First-principles data

crystal, space group, case, functional, remark, result
BaAgGa6, P4/mmm, "N_i^0, 32-atom cell, from the pure elements", GGA-PBEsol, -, formation energy 0.49 eV
(010)-oriented InGa3N2Sb2 surface, Cm, 7.6 Å film, HSE, -, EA 3.84 eV
Ca4Bi2O, I4/mmm, "Se substituting for O, 1 in 5", r2SCANh, -, calculated largest spacing between adjacent energy levels near the Fermi level 1.706 eV; calculated E_LUMO − E_HOMO 1.706 eV
HfZrN, P2/m, -, GGA-PBEsol, -, atomic volume 15.6 A^3/atom
Pt3AgCu8, -, "(001)-oriented film, about 13 Å thick ({111} on the underlying cubic axes)", GGA-PBEsol, doubtful, D(E) averaged from about 0.2 eV below to about 0.2 eV above EF 0.373 states/eV per atom
Cs3F2Cl, P-3m1, -, r2SCAN+rVV10, -, atomic volume 30.5 A^3/atom
(110)-oriented Sc3Te4 surface, C2/m, 11.6 Å film, DFT-LDA, -, D(E) averaged from about 0.2 eV below to about 0.2 eV above EF 0.535 states/eV per atom
Sc2Fe4SiGeC2, Amm2, -, r²SCAN, -, bulk elastic modulus 194 GPa
MgCo3Al2, -, "(110)-oriented film, about 8 Å thick, with Tl for the outermost Al", DFT-LDA, -, total magnetic moment per atom 0.27 Bohr magnetons per atom
CuSO4, P-42c, "(101) surface, 3.9 Å film", HSE, -, total magnetic moment per atom 0.17 Bohr magnetons per atom
Sc5SbSe5, -, "(100)-oriented film, about 12 Å thick (on the ordered crystal's own axes), with Al for the outermost Sc", vdW-DF2, -, E_vac − EF 5.58 eV
HfCo4Ge6, I-42m, -, r2SCAN+rVV10, -, D(E) averaged from about 0.4 eV below to about 0.4 eV above EF 0.484 states/eV per atom
HfTi2SnS8, C2/m, "As substituting for S (next to 1 Hf and 2 Ti), 1 in 32", GGA-PBEsol, -, D(E) averaged from about 0.4 eV below to about 0.4 eV above EF 0.281 states/eV per atom
Na2TiF6, P-31m, "Li_i^0, 27-atom cell", r²SCAN, -, total spin magnetic moment of the cell 1 μB; largest local spin magnetic moment μ_spin 0.269 μB
RbMnVCl6, P312, -, r²SCAN, doubtful, D(E) averaged from about 0.2 eV below to about 0.2 eV above EF 0.633 states/eV per atom
Mn3Co3Si2, R3m, "(11-20) surface, 9.8 Å film", GGA-PBEsol, "doubtful: the cells may be in different spin or electronic states, so their differences needn't come from the stated change", D(E) averaged from about 0.2 eV below to about 0.2 eV above EF 0.620 states/eV per atom; spin polarisation near the Fermi level 41.45 %; largest local spin magnetic moment μ_spin 3.234 μB
WVS4, P-3m1, "Sc_V, 1 in 6", rVV10, -, D(E) averaged from about 0.4 eV below to about 0.4 eV above EF 0.254 states/eV per atom; spin polarisation near the Fermi level -1.11 %; total spin magnetic moment of the cell 3.755 μB; largest local spin magnetic moment μ_spin 0.796 μB
La2Pt2In, P4/mbm, -, PET-MAD-S 1.6 (machine-learned potential), -, bulk elastic modulus 83 GPa
Ca2Ag7AuP4, Pm, -, PET-MAD-S 1.6 (machine-learned potential), -, Debye temperature (elastic) 241.4 K
Nb3Mo2, I4/mmm, -, AM05, -, D(E) averaged from about 0.4 eV below to about 0.4 eV above EF 0.840 states/eV per atom
MgPt7Sb2P2, C2/m, "Bi_Sb, 1 in 8", HSE, doubtful, D(E) averaged from about 0.4 eV below to about 0.4 eV above EF 0.328 states/eV per atom
(100)-oriented D023 MgAg3 surface, -, 6.1 Å film, HSE, -, E_vac − EF 4.06 eV
(100)-oriented Sc5AsSe5 surface, C2/m, 5.7 Å film, r²SCAN, -, calculated bandgap 0.00 eV
SrPd3Au2, P6/mmm, "neutral Au-on-Pd antisite, 36-atom cell", r²SCAN, -, mean outward NN displacement Δr around the defect 0.024 angstrom; maximum host-atom displacement 0.037 angstrom
MoNi2Si3, Pmc21, "vanadium on the Mo site, 1 in 4", vdW-DF2, -, D(E) averaged from about 0.4 eV below to about 0.4 eV above EF 0.365 states/eV per atom
ZrCo3Si2, C2/m, "Zr_Co^0 (site 1 of 5), 36-atom cell", r²SCAN, -, mean outward NN displacement Δr around the defect 0.114 angstrom; maximum host-atom displacement 0.278 angstrom
ScTlGeBr6, P312, -, HISS+SOC, -, calculated bandgap 3.95 eV
CaMg11Pd, C2/m, "neutral Mg vacancy (next to 1 Ca, 12 Mg and 1 Pd), 52-atom cell", r²SCAN, -, D(E) averaged from about 0.4 eV below to about 0.4 eV above EF 0.453 states/eV per atom
Sc4FeTe, C2/c, "(010) surface, 12.1 Å film", GGA-PBEsol, -, E_vac − EF 3.29 eV
Ta2TiPt2Se10, P1, "Se_i^0, 30-atom cell, from the pure elements", HSE06+D3(BJ), doubtful: it includes the strain energy of another functional's geometry, formation energy 1.36 eV
Ru2Rh2Co, Immm, -, GGA-PBEsol, -, total magnetic moment per atom 0.17 Bohr magnetons per atom
Co3Ga3Ge, R-3m, -, HSE, -, D(E) averaged from about 0.4 eV below to about 0.4 eV above EF 0.265 states/eV per atom; spin polarisation near the Fermi level 16.53 %; largest local spin magnetic moment μ_spin 0.797 μB